Compound, Space group, Case, Functional, Remark, Result
ceria (CeO2), Fm-3m, "arsenic substituting for oxygen, in the growth that favours it most, with chemical potentials relative to the elements of 0 eV for As and -3.28 eV for O", r²SCAN with HSE06 band edges, a lower state may be missing; not checked against measurements, charge-state +1 formation energy (EF at the VB maximum) 1.93 eV
non-crystalline In–Ga–Zn oxide with [In]:[Ga]:[Zn] = 1:2:1, -, "O atom (bonded to 2 In and 1 Ga; 3.78 Å from the defect) at interstitial H (charge -1; as a hydroxyl; nearest metals Ga at 2.4 Å, In at 2.5 Å, Ga at 2.8 Å, Ga at 2.9 Å and In at 3.0 Å)", r2SCAN, "such values missed their lab check; a learned potential made the glass; it may ionize in a larger cell; metals trap two of the electrons, and in HSE06 such forms are almost never as stable as charge +1; includes a lasting rearrangement of the glass", C_Q(¹⁷O) 5.13 MHz; ηQ 0.53